Q: What does HSE06 hybrid DFT give for S on C's site near the interface of SiO2 on the polar faces of 4H-SiC (1.2 Å into the 4H-SiC from interface 1, the Si face, (0001), of 4H-SiC against SiO2, at a site bonded to 4 Si) (remark: one site in one model; this method missed its lab check)?
A: The thermodynamic transition level ε(+2/0) relative to the 4H-SiC valence band maximum is 2.56 eV, the +2/0 defect level measured down from the conduction-band bottom of 4H-SiC is 0.58 eV, the thermodynamic charge-state transition energy (+2/0) measured from the valence band top of amorphous SiO2 is 4.72 eV and the energy from the +2/0 transition level up to the amorphous SiO2 CBM is 2.75 eV.